Simulation summary

Q: What does SG4 give for SrCaLa2Rh [P4/mmm]?
A: The DOS near E_F (about ±0.2 eV) is 1.011 states/eV per atom.

Q: What does HSE give for TlAg2 [Cm, monoclinic] (using the Ag2Al cell parameters)?
A: The DOS near E_F (about ±0.2 eV) is 0.202 states/eV per atom.

Task: estimate the HSE result for Al3InN2P2 [P3m1, trigonal].
Answer: DOS near E_F (about ±0.2 eV) 0.062 states/eV per atom, G_H 53.84 GPa, VRH Young's modulus 139.2 GPa, second-order elastic constant C11 172.3 GPa, second-order elastic constant C12 73.43 GPa and second-order elastic constant C13 67.04 GPa

Task: estimate the HSE result for Au2TiAl [Fm-3m].
Answer: DOS near E_F (about ±0.2 eV) 0.355 states/eV per atom and average v_F 6.051 10⁵ m/s

Task: estimate the HSE result for AuNi4 [R-3m, rhombohedral] (at 4 GPa) (remark: doubtful: the cell isn't fully relaxed).
Answer: DOS near E_F (about ±0.2 eV) 0.456 states/eV per atom, spin polarization around the Fermi energy -51.74 % and maximum local spin moment 1.048 μ_B

Q: What does HISS give for B2 VRu [Pm-3m] (+4.5% uniaxial strain along [111], other dimensions held)?
A: The DOS near E_F (about ±0.2 eV) is 0.896 states/eV per atom, the average v_F is 4.934 10⁵ m/s, the E_strain is 6.943 meV/atom and the σ_uniaxial (tensile > 0) is 8.821 GPa.

Q: What does MS0 give for GaIn3PSb3 [R3m, rhombohedral]?
A: The DOS near E_F (about ±0.2 eV) is 0.032 states/eV per atom.

Task: estimate the GGA-PBEsol result for Al2GaCd2 [P2/m, monoclinic].
Answer: DOS near E_F (about ±0.2 eV) 0.398 states/eV per atom, Drude ħω_p (rms average over x, y and z) 10.09 eV and orientationally averaged ρλ figure of merit 6.739 10⁻¹⁶ Ω m²

Task: estimate the OFR2 result for Ag2Ti [Cmcm, orthorhombic] (remark: not the ground state).
Answer: DOS near E_F (about ±0.2 eV) 0.430 states/eV per atom, spin polarization around the Fermi energy 20.95 % and maximum local spin moment 0.544 μ_B

Q: What does LDA give for YPt3B [P4mm]?
A: The DOS near E_F (about ±0.2 eV) is 0.180 states/eV per atom.

Q: What does HSE give for Al4NiPt2Ru [Cmmm, orthorhombic]?
A: The DOS near E_F (about ±0.2 eV) is 0.235 states/eV per atom.

Q: What does GGA-PBEsol give for RhCo4 [I4/m, tetragonal] (+2% biaxial strain parallel to (001), zero out-of-plane strain)?
A: The DOS near E_F (about ±0.2 eV) is 1.238 states/eV per atom, the spin polarization around the Fermi energy is -65.39 % and the maximum local spin moment is 1.791 μ_B.

Task: estimate the r²SCAN+rVV10 result for InRh2Ti [P4/mmm, tetragonal].
Answer: DOS near E_F (about ±0.2 eV) 0.628 states/eV per atom and average v_F 3.331 10⁵ m/s

Task: estimate the GGA-PBEsol result for RuLa2C [Immm, orthorhombic].
Answer: DOS near E_F (about ±0.2 eV) 0.844 states/eV per atom, average v_F 3.779 10⁵ m/s, G_H 19.94 GPa, VRH Young's modulus 52.27 GPa, Drude ħω_p (rms average over x, y and z) 4.045 eV and orientationally averaged ρλ figure of merit 13.93 10⁻¹⁶ Ω m²

Q: What does WC give for CoNi3Cu2Sn2 [Fmmm]?
A: The DOS near E_F (about ±0.2 eV) is 0.455 states/eV per atom.

Q: What does MS-B86bl give for Ca2YZn3 [P4/mmm]?
A: The DOS near E_F (about ±0.2 eV) is 0.679 states/eV per atom.